First-principles data

[r2SCAN] NiSbAs (space group P2₁3): ħω_p (minimum over directions) = 2.32 eV, largest principal value of the plasma frequency tensor = 2.32 eV, a-axis plasma energy ħω_p = 2.32 eV, b-axis plasma energy ħω_p = 2.32 eV, plasma frequency for light polarized along c = 2.32 eV, rms group velocity of electrons at the Fermi energy = 3.65 10⁵ m/s
[r2SCAN] GaCo₄Fe₃ (space group Im3̄m): ħω_p (minimum over directions) = 5.20 eV, largest principal value of the plasma frequency tensor = 5.20 eV, a-axis plasma energy ħω_p = 5.20 eV, b-axis plasma energy ħω_p = 5.20 eV, plasma frequency for light polarized along c = 5.20 eV, rms group velocity of electrons at the Fermi energy = 8.21 10⁵ m/s